First-principles data

Q: What does r²SCAN give for oxygen vacancy (V_O) close to the interface between amorphous HfO2 and amorphous Al2O3 (5.2 Å into the amorphous HfO2 from interface 2, at a site bonded to 4 Hf) (remark: one site in one model; a metastable level in HSE06; the same calculation in HSE06 missed its lab check)?
A: The transition level above valence band of amorphous HfO2 (+1/0) is 3.01 eV.